DFT results

When the isolated neutral Co–Ru diatomic system (lowest-energy electronic solution found) is calculated with scalar-relativistic r²SCAN, the energy difference ΔE between the second-lowest and lowest electronic configurations found at a separation of 1.8 Å is 0.55 eV and the energy difference ΔE between the second-lowest and lowest electronic configurations found at a separation of 2 Å is 0.24 eV.
We ran PBE0-D3(BJ) on gaseous Fe(tfac)2 (tfac: trifluoroacetylacetonato) and found that its triplet energy relative to the quintet is 73.3 kJ/mol.
We ran optB88-vdW//rev-vdW-DF2 on a (111)-oriented hafnium monosilicide surface (space group No. 62) (outer planes as cut: Hf/Si/Si/Hf at depths of 0.0/0.7/1.0/1.7 Å, axes: 6.9 × 3.8 × 5.2 Å) (remark: not checked against measurements) and found that its work function Φ is 3.7 eV.
When atomic Br adsorbed on bare C54-TiSi2(001) (at an adsorbate coverage of 0.64 per square nanometre) is calculated with vdW-DF2 (remark: the clean slab may have lower forms; the thin slab distorts; the surface is metastable, as it has a lower form; a bond of the surface opens), the shortest adsorbate–surface Br–Ti distance is 2.67 Å.
When the reaction Si2H6(g) → SiH3* + SiH3* (dissociative adsorption; the two halves go to facing atoms of two dimer rows) at whichever two nearby dimer atoms give the lowest path (bare Ge and bare Ge) on clean Ge(001)-2×1 at an in-plane strain of +1.5% (slab model with a 2.64 nm² lateral cell) is calculated with HSE06-D3(BJ)//r²SCAN+rVV10 (remark: not checked against measurements), the adsorption energy of the reactant before it reacts (negative values mean binding) is -0.75 eV and the reaction energy for the lowest-energy site found, from separated reactants to product is -2.12 eV.
We ran r²SCAN on an unrelaxed geometry taken from a crystal on gaseous Cu(C7H12NS2)2 (C7H12NS2 has SMILES S=C([S-])N1CCCCCC1) (from the crystal with space group P21/c, 2 formula units per primitive cell) and found that its energy of the S = 3/2 state relative to the S = 1/2 state is 326 kJ/mol.
We ran transition-state theory on r²SCAN+rVV10 on the reaction [C2H3O2]* + WCl5 → Cl* + [C2H3O2]WCl4 at a full inhibitor layer of acetic acid (bound by AcOH + OH* → C2H3O2* + H2O; 3.4 per nm²), less one molecule per cell, on amorphous SiO2 with 4.1 OH per nm² (1.45 nm² cell, gas at 10 Pa) (remark: not checked against measurements; an unconfirmed saddle; one patch of a glass that a learned potential made; the slab has a lower form; with estimated vibrations) and found that its log10 of the net turnover frequency in s⁻¹ at 250 °C, neglecting competing reactions is -5.5, its log10 of the net turnover frequency in s⁻¹ at 400 °C, neglecting competing reactions is -4.5 and its log10 of the net turnover frequency in s⁻¹ at 550 °C, neglecting competing reactions is -3.8.
When scandium ad-atom on a single freestanding sheet of 2H-phase WSe2 is calculated with r²SCAN+rVV10 (remark: the carrier is lower when delocalised; the same atoms are lower as another defect; such values missed their lab check), the acceptor ionization energy (-1/0) is 2.15 eV, the E_CBM - E(-1/0) is -0.45 eV and the ε(0/-1) vs. vacuum is -3.19 eV.
We ran scalar-relativistic CCSD(T) on an isolated pair of neutral As and Ir atoms (lowest electronic state found, relative to the separate atoms) (remark: not checked against measurements; lacks spin-orbit coupling, which matters here) and found that its interaction energy ΔE_int at 1.6 Å is 6.578 eV, its interaction energy ΔE_int at 1.8 Å is -1.082 eV and its interaction energy ΔE_int at 2 Å is -3.413 eV.
We ran r2SCAN on O_i-H_i in alpha-aluminium oxide (charge -1, C1 symmetry, local vibrational mode: the 2nd highest of 5, a bend or wag of H across its bond to O) and found that its harm. freq. is 1270 cm⁻¹, its ω_harm (80-site cell, 1 k-point) is 1287 cm⁻¹ and its harmonic wavenumber after ¹⁶O → ¹⁸O isotopic substitution of one oxygen atom 0.99 Å from the defect's hydrogen is 1268 cm⁻¹.
We ran PBEsol on oxygen displaced off-center from the gold lattice site in purple gold (space group No. 225) (remark: not checked against measurements) and found that its formation energy relative to the most stable O site in the extreme Au-rich limit, where a native defect has zero formation energy is 0.94 eV, its formation energy relative to the most stable O site in the extreme Al-rich limit, where a native defect has zero formation energy is 0.00 eV and its formation energy relative to the most stable O site, at the midpoint of the chemical potential range is 0.07 eV.
We ran LAK on r²SCAN geometries on an O atom (bonded to 4 In at 2.08 to 2.34 Å) in amorphous InGaZnO4 of low density (5.53 g/cm³) (defect-free, quenched sample 1) (remark: such values missed their lab check; a learned potential made the glass) and found that its electric quadrupole coupling constant C_Q of the O-17 nucleus is 2.13 MHz.
When V_O in a-Ga-Zn-O (Ga:Zn = 5:1) (mean across samples) is calculated with HISS (remark: a learned potential made the glass; not checked against measurements), the CTL (+2/0) depth from the CBM, most stable site at each charge is 0.67 eV.
When an ordered monolayer of the carboxylic acid C7H6O2 (R-COOH → RCOO* + ½ H2, R = phenyl) on pristine Mo(110) is calculated with rev-vdW-DF2 (remark: this kind of calculation missed its lab check; at one density or more, a carboxylate has bent over, and binds through its carbon too), the surface coverage that minimizes the energy per molecule (out of 3.58, 4.09 and 4.77) is 3.58 molecules/nm².
We ran r²SCAN+SOC on PdTeI (space group No. 131) (crystal structure from r2SCAN) (remark: without dispersion, so weakly bound layers or chains may lie too far apart) and found that its ballistic conductance per unit area across the (001) plane is 0.502 ×10¹⁵ S/m², its ballistic conductance per unit area across the (100) plane is 0.0571 ×10¹⁵ S/m², its ballistic conductance per unit area across the (110) plane is 0.0589 ×10¹⁵ S/m², its ballistic conductance per unit area across the (101) plane is 0.415 ×10¹⁵ S/m² and its ballistic conductance per unit area across the (111) plane is 0.362 ×10¹⁵ S/m².
When the oxidative attack of HO2⁻ on the Si–Si bond of the SiHF2–SiH3 cluster model of Si in water (explicit solvation by 3 extra waters, 1 molar etchant, oxidation in more than one elementary step) is calculated with ωB97M-V/C-PCM//B3LYP-D4 (remark: this method missed its lab check; the change with temperature is unreliable; another path, with a much lower barrier, may be taken instead), the decadic logarithm of the Eyring–Polanyi rate per bond in s⁻¹ at 80 °C with etchant at 1 mol dm⁻³ is 6.9.
We ran r²SCAN+rVV10//rev-vdW-DF2 on the elementary step *PH → *H + *P on the Al/Ni-terminated (110) surface of NiAl (remark: not checked against measurements) and found that its ΔE of reaction with adsorbates at infinite separation is -0.19 eV.
We ran PBEsol on HSE06 geometries on interstitial H (charge +1; 3.6 Å into the amorphous SiO2 from the interface at the N face (000-1) of GaN; nearest its centre are H at 0.0 Å, O at 1.0 Å and O at 1.8 Å) in a stack of SiO2 on the polar planes of GaN (remark: atoms' shifts narrowly missed their lab check; one small model of the interface) and found that its initial-state O 1s core-electron binding energy shift (ΔCEBE) induced by the defect on one atom lying 3.4 Å from its centre, the lower in value of 2 classes at that radius is 0.64 eV, its change in O 1s binding energy on introducing the defect (initial-state model, single atom, higher in value of 2 kinds of site 3.4 Å from the defect centre) is 0.82 eV and its defect-induced initial-state O 1s core-level shift for one atom 3.5 Å from the defect center is 0.44 eV.
We ran detailed balance with unit sticking on rev-vdW-DF2 on AlHF2 on Rh(111) (remark: this method missed its lab check on binding energies; a bond is so stretched that an adsorbate may be little more than its pieces) and found that its log10 of the thermal desorption rate constant k_des in s⁻¹ at 200 °C is -8.0, its log10 of the thermal desorption rate constant k_des in s⁻¹ at 300 °C is -3.9 and its log10 of the thermal desorption rate constant k_des in s⁻¹ at 400 °C is -1.0.
When a Ga atom (bonded to 5 O; 2.50 Å from the defect) at interstitial H (charge +1; as a hydroxyl; nearest metals Ga at 2.5 Å, Ga at 2.6 Å, Ga at 2.6 Å, Ga at 3.2 Å and Ga at 3.3 Å) in non-crystalline Ga2O3 is calculated with HSE06 on r²SCAN geometries (remark: such values missed their lab check; a learned potential made the glass; the sign means little, as η is near 1), the ⁷¹Ga QCC (C_Q) is -10.6 MHz.
When an O atom (neighbours Ga at 1.84 Å (which has 4 O), Zn at 2.01 Å (3 O), Zn at 2.10 Å (4 O), In at 2.21 Å (6 O); 3.74 Å from the defect) at an O vacancy (charge +2; the missing O was bonded to 3 In and 1 Zn; nearest metals In at 2.1 Å, In at 2.2 Å, Zn at 2.4 Å, In at 2.8 Å and Zn at 3.5 Å) in amorphous indium gallium zinc oxide with an atomic ratio of In:Ga:Zn = 1:1:2 (1 eV broadening, energies calibrated against the measured ZnO peak) is calculated with r²SCAN with half a core hole (remark: such values missed their lab check; a learned potential made the glass; includes a lasting rearrangement of the glass), the O K-edge XANES onset energy at σ = 0.25 Mb is 532.20 eV, the O K-edge absorption centroid position in the 528–548 eV window is 538.88 eV, the E_peak (O K-edge XAS, peak 1 of 3) is 536.6 eV, the energy of the 2nd of 3 maxima in the oxygen K-edge X-ray absorption spectrum is 538.9 eV and the energy position of peak 3 of 3 in the O K-edge absorption spectrum is 542.9 eV.
We ran HISS on Ru on Al's site in wurtzite AlN (space group P63mc) (net spin 2 μB at charge -1 and 3 μB at charge -2) (remark: the spin is unsure; a lower electronic state was found; such values missed their lab check) and found that its emission FWHM at 0 K for electron capture in charge state -1 is 0.46 eV.
We ran DLPNO-CCSD(T)/CBS//B3LYP-D4 plus ωB97M-V/SMD solvation on the wet-etch step in which liquid water breaks the Si-H bond of the silicon model cluster SiH(SiH3)2-H (microsolvated by 3 additional waters, in pure water, associative channel) (remark: this method missed its lab check) and found that its free energy of the pre-reaction complex with respect to the isolated reactants at 25 °C is 24.8 kJ/mol, its free energy ΔG of the reaction intermediate referenced to infinitely separated reactants (adduct, 25 °C) is 139.5 kJ/mol, its ΔG(TS2) vs. separated reactants (Si-H breaks, 2 H transfers, 25 °C) is 145.0 kJ/mol and its product-complex free energy at 25 °C, referenced to the free reactants is -21.0 kJ/mol.
When cyclo[CH(SiCl)CHCHCHCH]* → cyclo[CH(Si)CHCHCHCH]* + Cl* on the Si-terminated (10-12) surface of NbSi2 is calculated with r²SCAN+rVV10//rev-vdW-DF2 (remark: not checked against measurements), the ΔE of reaction with adsorbates at infinite separation is -0.72 eV.
We ran r²SCAN+rVV10 on OH on 1 ML H-capped Si(110) (one H atop each top Si) (undissociated, 0.80 molecules/nm²) (remark: not checked against measurements; a bond of the surface opens) and found that its E_ads (negative for stable adsorption) is -2.22 eV.
We ran r²SCAN with HSE06 band edges on Ir_Zr in zirconium oxide (space group No. 137) (under the most favourable growth conditions for the dopant, Δμ_Ir = -0.66 eV and Δμ_Zr = -8.96 eV relative to the elemental phases) (remark: not checked against measurements) and found that its E_form at the VBM (q = 0) is 2.03 eV, its E_form at the VBM (q = -1) is 5.46 eV, its E_form at the VBM (q = -2) is 9.77 eV, its E_form at the VBM (q = -3) is 12.81 eV and its formation energy for E_F in the middle of the band gap is 2.03 eV.
We ran BEEF-vdW on rescaled rev-vdW-DF2 geometries on subsurface nitrogen occupying an interstitial position in Si-terminated NiSi2(111) (2.0 N/nm², most stable site at a depth of 2.58–5.16 Å) (remark: the same calculation in rev-vdW-DF2 missed its lab check on pure metals; a whole plane shifted sideways, so it may depend on the slab's size) and found that its formation energy of absorbed N from gas-phase NH3 with 3/2 H2(g) as by-product (negative means exothermic) is 2.26 eV and its energy referenced to nitrogen adsorbed on the surface is 0.78 eV.
We ran ωB97M-V without VV10//ωB97X-D3(BJ) on gaseous Ti(SH)2 (name: bis(sulfanyl)titanium) and found that its μ is 3.62 D.
When the reaction Al* + F* + Hacac(g) → Al(acac)* + HF(g) at a top Al atom (originally bonded to 5 F) on α-AlF3 (11-20) surface (periodic surface cell, 1.39 nm² in area) is calculated with r²SCAN+rVV10 (remark: not checked against measurements), the ligand uptake energy (negative = exothermic) is -1.51 eV.
When [Ga(H2O)6]³⁺ + H2PO4⁻ ⇌ [Ga(H2PO4)(H2O)5]²⁺ + H2O in water (ligand, in any protonation state: phosphate) is calculated with r²SCAN-D4/SMD//B3LYP-D4 with 12 explicit outer waters (remark: the same calculation in ωB97M-V/SMD missed its lab check; the method's mean absolute error on like measurements is 1.9 log units), the lg K for complex formation at 25 °C is 2.5.
When gaseous Y(EtCp) (name: (ethylcyclopentadienyl)yttrium) is calculated with r²SCAN-D4//ωB97X-D3(BJ) (remark: a ground state's spin is unsure), the ΔE_elec(triplet − singlet) is -0.20 eV.
We ran ωB97M-V/SMD//B3LYP-D4 on the aqueous cleavage of the Si-N bond of SiF-NH at a corner of the cage Si4(NH)6, whose other corners bear H (a cluster model of silicon nitride) by HF (3 further explicit waters, etchant at 1 mol/L, associative path) (remark: this method missed its lab check; ωB97M-V's Si-N barriers are far below those from measured etch rates) and found that its gas-phase electronic component of the free-energy barrier at 25 °C is -14.8 kJ/mol, its continuum solvation contribution to the Gibbs energy of activation at 25 °C is -10.0 kJ/mol, its zero-point energy contribution to the Gibbs free energy of activation at 25 °C is 9.1 kJ/mol, its thermal enthalpy contribution to the Gibbs free energy of activation at 25 °C is 3.7 kJ/mol and its −TΔS‡ at 25 °C is 43.8 kJ/mol.